With r²SCAN, we obtain for Mg4Ag3Zn2 (space group C2/m) a Bader volume averaged over Mg sites of 6.4 Å3, a Bader volume averaged over Ag sites of 27.5 Å3 and a Bader volume averaged over Zn sites of 25.2 Å3.